DFT results

- hexagonal WNi3 [P6_3/mmc], (0001)-oriented surface, 4.2 Å thin film: r2SCAN ⟨dNN⟩ 2.425 Å, slab thickness between the outermost nuclei 2.198 Å, shortest nearest-neighbor distance 2.425 Å
- tetragonal RhAu2Zn3 [P4/mmm], (110)-oriented surface, 8.6 Å thin film: r2SCAN ⟨dNN⟩ 2.622 Å, slab thickness between the outermost nuclei 6.599 Å, shortest nearest-neighbor distance 2.536 Å
- rhombohedral PtAu3 [R-3m], (11-20)-oriented surface, 5.7 Å thin film: r2SCAN ⟨dNN⟩ 2.718 Å, slab thickness between the outermost nuclei 4.111 Å, shortest nearest-neighbor distance 2.671 Å
- tetragonal AgBGeO4 [I-4], (100)-oriented surface, 12.1 Å thin film: r2SCAN ⟨dNN⟩ 1.626 Å, slab thickness between the outermost nuclei 14.93 Å, shortest nearest-neighbor distance 1.325 Å
- rhombohedral Sc4Ag2ZnGa [R-3m], (11-20)-oriented surface, 7.1 Å thin film: r2SCAN ⟨dNN⟩ 2.832 Å, slab thickness between the outermost nuclei 5.063 Å, shortest nearest-neighbor distance 2.755 Å
- monoclinic ordered AlP0.6As0.4 [Cm], (010)-oriented surface, 3.9 Å thin film: HSE06 ⟨dNN⟩ 2.312 Å, slab thickness between the outermost nuclei 2.654 Å, shortest nearest-neighbor distance 2.284 Å
- monoclinic TiSn3S8 [P2/m], nanosheet, 2L: HSE06+D3 ⟨dNN⟩ 2.502 Å, thickness d from the bottommost to the topmost atom 9.056 Å, mean interlayer distance 6.088 Å
- hexagonal FeAl6Ge2 [P-62m], (10-10)-oriented surface, 11.7 Å thin film: r2SCAN ⟨dNN⟩ 2.461 Å, slab thickness between the outermost nuclei 9.971 Å, shortest nearest-neighbor distance 2.367 Å
- Ti3TaNb, (110)-oriented film, about 10 Å thick, orientation given in the ordered crystal's axes, with scandium in place of the outermost niobium: PBEsol ⟨dNN⟩ 2.691 Å, thickness d from the bottommost to the topmost atom 9.072 Å, distance from a substituent to the closest unsubstituted atom of the slab 2.867 Å
- VW2Ge3Si3 [I4mm], (110) surface, 9.1 Å film: r2SCAN ⟨dNN⟩ 2.537 Å, slab thickness between the outermost nuclei 7.316 Å, shortest nearest-neighbor distance 2.448 Å
- rhombohedral MgLaPd2 [R-3m], (11-20)-oriented surface, 9.0 Å thin film: r2SCAN ⟨dNN⟩ 2.757 Å, slab thickness between the outermost nuclei 6.893 Å, shortest nearest-neighbor distance 2.633 Å
- tetragonal CdF2 [P4_2/mnm], (110)-oriented surface, 18.1 Å thin film: HSE06 ⟨dNN⟩ 2.207 Å, slab thickness between the outermost nuclei 17.27 Å, shortest nearest-neighbor distance 2.140 Å
- Fe2Pd8Ag, (100)-oriented film, about 13 Å thick, orientation given in the ordered crystal's axes, with manganese in place of the outermost iron: PBEsol ⟨dNN⟩ 2.614 Å, thickness d from the bottommost to the topmost atom 12.26 Å, distance from a substituent to the closest unsubstituted atom of the slab 2.536 Å
- Al5AsSb4 [Imm2], (100) surface, 4.3 Å film: HSE06 ⟨dNN⟩ 2.530 Å, slab thickness between the outermost nuclei 2.953 Å, shortest nearest-neighbor distance 2.392 Å
- tetragonal Ti2MoMn3 [P4/mmm], (110)-oriented surface, 4.2 Å thin film: PBEsol ⟨dNN⟩ 2.399 Å, slab thickness between the outermost nuclei 2.235 Å, shortest nearest-neighbor distance 2.361 Å
- Sc5Ru4Rh [P4/mmm], (101) surface, 9.3 Å film: r2SCAN ⟨dNN⟩ 2.652 Å, slab thickness between the outermost nuclei 8.546 Å, shortest nearest-neighbor distance 2.475 Å
- monoclinic CsTeSe3 [P2_1/c], (001)-oriented surface, 13.1 Å thin film: HSE06 ⟨dNN⟩ 2.643 Å, slab thickness between the outermost nuclei 12.06 Å, shortest nearest-neighbor distance 2.349 Å
- Sr2CaMg3, (110) film, about 9 Å thick (on the ordered crystal's own axes), with Na for the outermost Ca: PBEsol ⟨dNN⟩ 3.392 Å, thickness d from the bottommost to the topmost atom 5.775 Å, distance from a substituent to the closest unsubstituted atom of the slab 3.357 Å
- PtNi6Zn2 [C2/m], (100) surface, 15.1 Å film: r2SCAN ⟨dNN⟩ 2.450 Å, slab thickness between the outermost nuclei 13.93 Å, shortest nearest-neighbor distance 2.332 Å
- tetragonal BaAuZn2Si [I4mm], (100)-oriented surface, 6.6 Å thin film: r2SCAN ⟨dNN⟩ 2.688 Å, slab thickness between the outermost nuclei 4.625 Å, shortest nearest-neighbor distance 2.437 Å
- Ti3In3Al2, (10-10)-oriented film, about 13 Å thick, orientation given in the ordered crystal's axes, with rhodium in place of the outermost aluminum: PBEsol ⟨dNN⟩ 2.664 Å, thickness d from the bottommost to the topmost atom 11.04 Å, distance from a substituent to the closest unsubstituted atom of the slab 2.439 Å
- rhombohedral ordered CdS0.4Se0.6 [R3m], (11-20)-oriented surface, 4.2 Å thin film: HSE06 ⟨dNN⟩ 2.518 Å, slab thickness between the outermost nuclei 2.678 Å, shortest nearest-neighbor distance 2.457 Å
- orthorhombic Sr2OTe [Cmcm], (010)-oriented surface, 14.6 Å thin film: HSE06 ⟨dNN⟩ 2.622 Å, slab thickness between the outermost nuclei 12.41 Å, shortest nearest-neighbor distance 2.323 Å
- tetragonal ZrAu2 [I4/mmm], (110)-oriented surface, 7.5 Å thin film: r2SCAN ⟨dNN⟩ 2.897 Å, slab thickness between the outermost nuclei 5.042 Å, shortest nearest-neighbor distance 2.878 Å